Computed values

According to DFT-r2SCAN, an interstitial H atom near the interface of a Si$_2$N$_2$O layer on Si(001) (d = 8.4 Å into Si from interface 1, 2-fold Si coordination for q = +1, 1-fold for q = -1) (remark: one site in one model; the same calculation in HSE06 missed its lab check) has a transition level above valence band of Si (+1/-1) of 0.60 eV.

According to TASK, a Si vacancy near the Al$_2$O$_3$/Si(001) interface (3.0 Å into the Si from interface 2, the lower (001) face of Si against Al2O3, at a site bonded to 4 Si) (remark: one site in one model; includes a wider rearrangement of the stack; the same calculation in HSE06 missed its lab check) has a transition level above valence band of Si (-1/-2) of 0.72 eV.